DFT results

1. Sr2InAlO5 (strontium indium aluminum oxide) (#11): r²SCAN ρ_calc 5.22 g cm⁻³, ΔE vs. competing phases 39 meV atom⁻¹, energy of cohesion 5.44 eV/atom
2. Be2PCl (#122): r²SCAN ρ_calc 2.18 g cm⁻³, ΔE vs. competing phases 155 meV atom⁻¹, energy of cohesion 3.74 eV/atom
3. rock-salt SrO: r²SCAN ρ_calc 5.01 g cm⁻³, energy of cohesion 5.29 eV/atom; vs expt.: density = 4.99 g/cm³ (cubic, single crystal, 300 K), cohesive energy = 240 kcal/mol
4. LiCu5V2O8 (lithium copper vanadium oxide) (#111): r2SCAN+U+rVV10 ρ_calc 5.05 g cm⁻³, ΔE vs. competing phases 13 meV atom⁻¹
5. intermetallic ZrVZn (#51): r²SCAN ρ_calc 6.87 g cm⁻³, ΔE vs. competing phases 43 meV atom⁻¹, energy of cohesion 4.12 eV/atom, total DOS at the Fermi energy 0.48 per eV per atom
6. IrSb2O5 (#60): r2SCAN+rVV10 ρ_calc 7.57 g cm⁻³, ΔE vs. competing phases 295 meV atom⁻¹, energy of cohesion 4.50 eV/atom, total DOS at the Fermi energy 0.36 per eV per atom
7. BiFe2TaO8 (bismuth iron tantalum oxide) (#44): r2SCAN+U ρ_calc 7.48 g cm⁻³
8. Mo3Re2C4 (molybdenum rhenium carbide) (#194): r²SCAN ρ_calc 12.18 g cm⁻³, ΔE vs. competing phases 7 meV atom⁻¹, energy of cohesion 7.06 eV/atom, total DOS at the Fermi energy 0.26 per eV per atom
9. zircon-type ScPO4 (I41/amd): r²SCAN ρ_calc 3.69 g cm⁻³, ΔE vs. competing phases -151 meV atom⁻¹, energy of cohesion 6.29 eV/atom; vs expt.: density = 3.71 g/cm³ (pretulite, calculated from X-ray cell)
10. Cu2TiO5 (copper titanium oxide) (#63): r²SCAN ρ_calc 4.90 g cm⁻³, ΔE vs. competing phases 116 meV atom⁻¹, energy of cohesion 4.86 eV/atom
11. Zn3ZrS5 (zinc zirconium sulfide) (#26): r2SCAN+rVV10 ρ_calc 4.00 g cm⁻³, ΔE vs. competing phases 25 meV atom⁻¹, energy of cohesion 4.16 eV/atom
12. intermetallic Co6Ir (#139): r²SCAN ρ_calc 10.92 g cm⁻³, ΔE vs. competing phases 147 meV atom⁻¹, energy of cohesion 4.92 eV/atom, total DOS at the Fermi energy 0.78 per eV per atom
13. LaRhSiO5 (C2/c), no spin: r²SCAN ρ_calc 5.91 g cm⁻³, energy of cohesion 6.12 eV/atom
14. ZnMn3Te4 (zinc manganese telluride) (#164): r2SCAN+rVV10 ρ_calc 5.21 g cm⁻³, ΔE vs. competing phases 49 meV atom⁻¹, energy of cohesion 3.27 eV/atom
15. Cu2HgBeO5 (P2): r2SCAN+rVV10 ρ_calc 7.19 g cm⁻³, ΔE vs. competing phases 126 meV atom⁻¹, energy of cohesion 4.04 eV/atom, total DOS at the Fermi energy 0.12 per eV per atom
16. Ni2In2O5 (nickel indium oxide) (#15): r2SCAN+U ρ_calc 6.82 g cm⁻³, ΔE vs. competing phases 114 meV atom⁻¹
17. SnS3 (tin sulfide) (#11): r2SCAN+rVV10 ρ_calc 3.57 g cm⁻³, ΔE vs. competing phases 31 meV atom⁻¹, energy of cohesion 3.53 eV/atom
18. PdScTe2Br (#12), ISPIN = 1: r2SCAN+rVV10 ρ_calc 5.87 g cm⁻³, energy of cohesion 4.03 eV/atom, total DOS at the Fermi energy 0.025 per eV per atom
19. IrSbTe (#31), ISPIN = 1: r2SCAN+rVV10 ρ_calc 10.64 g cm⁻³, energy of cohesion 4.77 eV/atom; vs expt.: IrSbTe (pyrite type, P213): density = 11.2 g/cm³ (298 K, ordered, X-ray density)
20. Ca2MgP2 (calcium magnesium phosphide) (#36): r²SCAN ρ_calc 2.35 g cm⁻³, ΔE vs. competing phases -9 meV atom⁻¹, energy of cohesion 3.78 eV/atom
21. BaCdSbCl (#129): r²SCAN ρ_calc 5.52 g cm⁻³, ΔE vs. competing phases 24 meV atom⁻¹, energy of cohesion 3.26 eV/atom
22. Y2SbTeCl (R3m): r2SCAN+rVV10 ρ_calc 4.98 g cm⁻³, ΔE vs. competing phases 119 meV atom⁻¹, energy of cohesion 4.79 eV/atom
23. intermetallic CrAuAl2 (#123): r²SCAN ρ_calc 8.24 g cm⁻³, ΔE vs. competing phases 140 meV atom⁻¹, energy of cohesion 3.75 eV/atom, total DOS at the Fermi energy 0.24 per eV per atom
24. Cd2Sc2O5 (Cmcm): r²SCAN ρ_calc 5.99 g cm⁻³, ΔE vs. competing phases 64 meV atom⁻¹, energy of cohesion 5.35 eV/atom